AgNi$_3$Ru$_2$ (P4/mmm) by DFT-PBEsol → lowest optical phonon frequency at Γ (imaginary shown as negative) 90.30 cm^-1